First-principles data

At the harmonic transition-state theory on optB88-vdW//rev-vdW-DF2 level, HCOOH* → HCOO* + H* on Mo(110) precovered with 5.3 I/nm² (cell cross-section 1.12 nm^2) (remark: the same calculation in rev-vdW-DF2 missed its lab check on clean surfaces' barriers; the layer rearranges into a higher form than its reference, and a lower one may exist) shows a lg(k_fwd/s⁻¹) at 200 °C of 12.3, a lg(k_fwd/s⁻¹) at 300 °C of 12.7, a lg(k_fwd/s⁻¹) at 400 °C of 12.9 and a base-10 logarithm of the per-site reverse rate constant in s⁻¹ at 300 °C and unit coverages of 1.2.

At the harmonic transition-state theory on rev-vdW-DF2 level, the reaction Rh(acac)3* + O* → Rh(CH3C(O)CHC(CH2)O)(acac)2* + OH* on Rh(211) precovered with 5.6 O per nm² (1.78 nm² cell, acac: acetylacetonate) (remark: this method missed its lab check on clean surfaces' barriers; the layer rearranges into a higher form than its reference, and a lower one may exist; may be too fast, as any rise to the separated fragments isn't counted) shows a base-10 logarithm of the per-site forward rate constant in s⁻¹ at 200 °C and unit coverages of 1.1, a base-10 logarithm of the per-site forward rate constant in s⁻¹ at 300 °C and unit coverages of 3.0 and a base-10 logarithm of the per-site forward rate constant in s⁻¹ at 400 °C and unit coverages of 4.4.

At the harmonic transition-state theory on rev-vdW-DF2 level, the reaction Ru(Me-amd)2(CO)2* → Ru(CH3NC(CH3)NCH2)(Me-amd)(CO)2* + H* on Ru(0001) precovered with 1.9 Me-amd per nm² (1.59 nm² cell, Me-amd: N,N'-dimethylacetamidinate) (remark: this method missed its lab check on clean surfaces' barriers; may be too fast, as any rise to the separated fragments isn't counted) shows a lg(k_fwd/s⁻¹) at 200 °C of 9.7, a lg(k_fwd/s⁻¹) at 300 °C of 10.3, a lg(k_fwd/s⁻¹) at 400 °C of 10.7 and a log10 of the reactive sticking probability at 300 °C, assuming no blocking by the layer of 0.0.

At the harmonic transition-state theory on optB88-vdW//rev-vdW-DF2 level, the elementary step Ir(acac)(CO)* → Ir(CO)* + acac* over Ir(100) (acac: acetylacetonate) (remark: the same calculation in rev-vdW-DF2 missed its lab check on barriers; the saddle is mainly another motion than the bond's breaking) shows a lg(k_fwd/s⁻¹) at 200 °C of 7.1, a lg(k_fwd/s⁻¹) at 300 °C of 8.2, a lg(k_fwd/s⁻¹) at 400 °C of 9.0 and a base-10 logarithm of the per-site reverse rate constant in s⁻¹ at 300 °C and unit coverages of 7.5.